Computed values

With ωB97M-V//r²SCAN+rVV10, we obtain for adsorbed SiH2Cl2 on hydroxylated hexagonal-phase La2O3(0001) with a hydroxyl density of 10.0 OH nm⁻² (molecularly adsorbed at 0.83 per nm²) (remark: not checked against measurements; partly dissociated, with a bond stretched by over 18%; one of several forms of this termination; the surface is metastable, as it has a lower form; at best metastable, as a reacted form is lower in r2SCAN+rVV10; a bond of the surface opens) a ΔE_ads (negative means binding) of -2.00 eV.